Compound, Symmetry, System, Method, Calculated smallest valence-to-conduction band gap at the same k-point [eV]
AsKMg, P6₃mc, "(11-20) surface, 8.9 Å film", HSE06@PBE, 1.258
Cl₂ITl₃, P-6m2, "(11-20) surface, 6.9 Å film", PBE0@PBE, 3.955
ordered Si₀.₅Ge₀.₂₅Sn₀.₂₅, R3m, "(11-20) surface, 6.1 Å film, hydrogen-capped", revPBE, 1.546
In2AlSb3, P3m1, "(11-20) surface, 6.8 Å film", HSE06@PBE, 0.974